First-principles data

Task: estimate the PBEsol+DMFT result for SrCrO2 in P4/mmm, No. 123 ((100) in-plane biaxial strain of +1%).
Answer: largest lasting moment of a d shell in the paramagnet 3.824 μB and largest instantaneous moment of a d shell 3.897 μB

Task: estimate the PBEsol+DMFT result for RuCo6Ag3 in P3m1 (+1.2% uniaxial strain along [1-100]).
Answer: largest lasting moment of a d shell in the paramagnet 1.034 μB, largest instantaneous moment of a d shell 1.698 μB and mass enhancement of the quasiparticles 2.449

Task: estimate the PBEsol+DMFT result for Co4Ni3Pd in P2/m, No. 10.
Answer: largest lasting moment of a d shell in the paramagnet 1.178 μB, largest instantaneous moment of a d shell 1.733 μB and mass enhancement of the quasiparticles 2.696

Q: What does PBEsol+DMFT give for VMnIr2 in P4/mmm, No. 123?
A: The largest lasting moment of a d shell in the paramagnet is 1.636 μB, the largest instantaneous moment of a d shell is 2.531 μB and the mass enhancement of the quasiparticles is 2.720.